Computed values

- NiSc (Pm-3m), +3% biaxial strain in the (001) plane, other dimensions held: r2SCAN calculated E<sub>gap</sub> 0.00 eV
- Ru<sub>3</sub>Rh<sub>2</sub>Al<sub>5</sub> (P4/mmm, No. 123), (100) plane strained biaxially by +2%: r2SCAN calculated E<sub>gap</sub> 0.00 eV